Compound & Symmetry & System & Functional & Result \\
\hline
HfBi & Cmcm & (041) surface & r2SCAN+rVV10 & surface energy 1.01 J/m² \\
monoclinic potassium copper thorium sulfide (K$_2$Cu$_2$ThS$_4$) & #12 & - & r2SCAN+rVV10 & energy of formation -1.43 eV per atom \\
LiAcBi & P-6m2 & - & PBEsol & volume 28.9 Å³ per atom \\
scheelite-type potassium perrhenate & - & - & r2SCAN & shear modulus 14 GPa; Young's modulus 35 GPa \\
M'-dysprosium tantalate & - & (0 1 0) surface & r2SCAN & surface energy 0.85 J/m² \\
monoclinic scandium zirconium nitride (ScZr$_5$N$_6$) & #12 & - & r2SCAN & shear modulus 163 GPa; Young's modulus 404 GPa \\
tetragonal RbNa$_2$AsO$_4$ & #121 & - & HSE06 & theoretical band gap 5.46 eV \\
monoclinic Cu$_2$ZnSiTe$_2$S$_2$ & #5 & - & an optimally tuned hybrid (PBE-based, with a spin-orbit correction) & theoretical excess of the least direct gap over the band gap, by the optimally tuned hybrid 0.01 eV \\